Computed values

At the the study of doping limits (r²SCAN+rVV10, against HSE06's band edges) level, Ga7AlSb8 [F-43m] shows an n-type pinning energy below the CBM of -0.13 eV, a p-type Fermi level limit above E<sub>v</sub> of -0.78 eV and a lesser of the p-type doping limit above E<sub>V</sub> and the n-type doping limit below E<sub>C</sub> of -0.78 eV. At the the study of doping limits (r²SCAN+rVV10, against HSE06's band edges) level, La<sub>2</sub>Te<sub>2</sub>S [No. 166] shows an n-type pinning energy below the CBM of -0.47 eV. According to the study of doping limits (r²SCAN, against HSE06's band edges), the potassium zinc tin oxide K<sub>2</sub>ZnSnO<sub>3</sub> [No. 198] has an n-type pinning energy below the CBM of 0.82 eV. At the the study of doping limits (r²SCAN, against HSE06's band edges) level, scheelite-type erbium orthovanadate shows an n-type pinning energy below the CBM of -0.31 eV, a p-type Fermi level limit above E<sub>v</sub> of 1.23 eV and a lesser of the p-type doping limit above E<sub>V</sub> and the n-type doping limit below E<sub>C</sub> of -0.31 eV. According to the study of doping limits (r²SCAN, against HSE06's band edges), the potassium copper gallium sulfide K<sub>2</sub>CuGaS<sub>3</sub> [No. 12] has an n-type pinning energy below the CBM of 1.84 eV. According to the study of doping limits (r²SCAN, against HSE06's band edges), B6O [R-3m] has an n-type pinning energy below the CBM of -1.13 eV, a p-type Fermi level limit above E<sub>v</sub> of -1.18 eV and a lesser of the p-type doping limit above E<sub>V</sub> and the n-type doping limit below E<sub>C</sub> of -1.18 eV.